Calculated properties

| Compound | Symmetry | System | Method | Remark | Result | lab value |
|---|---|---|---|---|---|---|
| tetragonal InMn₂Ta | No. 123 | spins ferromagnetic | r2SCAN | doubtful | volume 16.8 Å³/atom | - |
| cubic Cr₅MgSe₈ | No. 216 | - | MVS | - | magnetic moment 1.14 μB/atom | - |
| HgZnSSe | R3m | -1.5% biaxial strain in the (0001) plane | PBEsol | - | lowest optical phonon at the zone centre (negative if imaginary) 30.06 cm⁻¹ | - |
| tetragonal ReRb₂CsO₄ | No. 112 | - | PBEsol | - | energy relative to the I-4 order 2.837 meV/atom | - |
| L12 PtFe₃ | No. 221 | -0.5% biaxial strain in the (111) plane | OFR2 | - | magnetic moment 2.16 μB/atom | unstrained PtFe3 (Cu3Au type, Pm-3m): saturation moment per atom 2.24 μB (0 K, ordered state) |
| orthorhombic SbNO₂F₆ | No. 65 | at 2 GPa | LDA | - | theoretical band gap 3.60 eV | - |
| tetragonal MnNaKH₆ | No. 131 | - | PBEsol | - | density 1.798 g/cm³; mean distance to the nearest neighbour 1.882 Å; lattice constant a 5.448 Å; lattice constant c 7.659 Å | - |
| Ba2LaAcO4Br2 | Amm2 | on the lattice of Ba2LaAcO4I2 | PBEsol | - | theoretical smallest direct gap 3.104 eV | - |
| trigonal TaTiNb₂C₄ | No. 156 | - | PBEsol | doubtful: the cell is unstable against strain in DFT | elastic constant C11 237.2 GPa; elastic constant C12 356.2 GPa; elastic constant C13 60.57 GPa; elastic constant C33 314.7 GPa; elastic constant C44 74.14 GPa | - |
| trigonal AlCsAsH | No. 156 | +2.4% biaxial strain in the (0001) plane, other dimensions held | TM | - | hole mass (harmonic mean over directions) 1.143 m_e; energy relative to the unstrained cell 8.585 meV/atom; mean in-plane stress, positive in tension 2.333 GPa | - |
| Bi2SbGaS6 | R3m | - | r²SCAN+D3(BJ)-ATM | doubtful | electron effective mass 0.35 m_e | - |
| Ba2CdSeO6 | Fm-3m | - | rev-vdW-DF2 | - | shear modulus (Hill average) 64.47 GPa; Young's modulus (Hill average) 164.4 GPa; elastic constant C11 207.3 GPa; elastic constant C12 78.96 GPa; elastic constant C44 64.67 GPa; Poisson's ratio (Hill average) 0.275 | - |
| orthorhombic Zn₂BaO₃ | No. 71 | - | r2SCAN | - | electron effective mass 0.32 m_e | - |
| tetragonal Al₂CuCo | No. 123 | on the lattice of RuCuAl2 | r2SCAN | - | density of states within about 0.2 eV of the Fermi level 0.261 states/eV per atom; mean Fermi velocity 8.038 10⁵ m/s; spin polarisation near the Fermi level -6.85 %; largest spin moment on one atom 1.025 μB | - |
| rhombohedral NiCoPt₂Sc₄ | No. 166 | at 8 GPa | r2SCAN | - | density of states within about 0.2 eV of the Fermi level 0.581 states/eV per atom | - |
| triclinic ordered Sr₂AsCl₀.₅Br₀.₅ | No. 2 | - | r2SCAN | - | volume 31.7 Å³/atom | - |
| Nb3Ru4Ti | I4/mmm | - | HSE06 | - | density of states within about 0.2 eV of the Fermi level 0.701 states/eV per atom | - |
| BaIrPtS6 | P312 | - | r2SCAN | - | density 5.224 g/cm³; mean distance to the nearest neighbour 2.431 Å; lattice constant a 6.152 Å; lattice constant c 6.953 Å; mean distance from the S site to its 2 nearest neighbours 2.345 Å | - |
| monoclinic WSrO₄ | No. 13 | +3% uniaxial strain along [001] | mBEEF | doubtful | electron effective mass 3.16 m_e | - |
| trigonal Zn₂CdSnO₄ | No. 156 | - | LDA | - | formation energy -1.26 eV/atom | - |
| Ca2Al3Ga5 | Amm2 | +3% biaxial strain in the (010) plane | optPBE-vdW | - | volume 22.0 Å³/atom | - |
| tetragonal TcTlCsFCl₅ | No. 105 | - | LDA | - | density of states within about 0.4 eV of the Fermi level 0.879 states/eV per atom | - |
| tetragonal HgCuAgGeS₄ | No. 82 | -1% uniaxial strain along [100] | PBEsol | - | energy relative to the unstrained cell 0.260 meV/atom; uniaxial stress, positive in tension -0.375 GPa | - |
| AuGe4 | P3121 | - | r2SCAN | - | formation energy 0.31 eV/atom | - |